Calculated properties

| crystal | functional | VBO (BeTe − InP) [eV] |
|---|---|---|
| F-43m BeTe(110) on F-43m InP(110) | HSE06 | 0.14 |